Calculated properties

According to r2SCAN+rVV10, initially bare Si0.5Ge0.5(100), with buckled dimers (p(2×2)), after adsorbing 3.3 Cl per nm² (1.23 nm² cell) (remark: from a provisional projection; one random arrangement of the alloy) has an arithmetic mean of the Cl-Si ICOHP over added Cl atoms bonded to 1 Si of -6.94 eV and a mean BO(Cl–Si) by ICOBI, added Cl bonded to 1 Si of 0.88.

At the r2SCAN+rVV10 level, initially bare 4H-SiC(112̄0) after adsorption of 18.6 Cl per nm² (cell area 1.07 nm²) (remark: a rebuilt layer, which a real surface needn't reach; from a provisional projection) shows an arithmetic mean of the Cl-Si ICOHP over added Cl atoms bonded to 1 Si of -7.55 eV and a mean BO(Cl–Si) by ICOBI, added Cl bonded to 1 Si of 0.89.

According to r2SCAN+rVV10, α-quartz SiO2(10-10) with 7.6 vicinal silanols per nm², after replacing 2.3 OH per nm² by Cl (cell area 1.31 nm²) (remark: from a provisional projection) has an arithmetic mean of the Cl-Si ICOHP over added Cl atoms bonded to 1 Si of -7.78 eV and a mean BO(Cl–Si) by ICOBI, added Cl bonded to 1 Si of 0.85.